Calculated properties

| crystal | case | functional | remark | quadrupole coupling eQVzz/h of ⁶⁹Ga [MHz] | net spin on the atom (in its Voronoi cell) [electrons] |
|---|---|---|---|---|---|
| wurtzite GaN | F–Ge defect pair (F_i–Ge_Ga), charge +1, spin 1/2, about C1 symmetry, nucleus: Ga with 4 N at 1.95 to 1.97 Å, 2.65 Å from the atom with the most spin | r²SCAN on HSE06 geometries | this charge is never the stable one | -3.11 | -0.002 |